DFT results

Calculations on a germanium dopant on a silicon site in full-Heusler Co2FeSi (on 1 of 8 sublattice sites) with optPBE-vdW yield a substitution energy of 0.7 eV.